crystal; space group; functional; remark; energy of mixing from TeO3 and WO3 in the R-3c structure [meV/atom]
WTeO6; R-3; RPA@r2SCAN; -; -0.818
W3TeO12; R-3, No. 148; HSE06; doubtful: it includes the strain energy of another functional's geometry; -2.316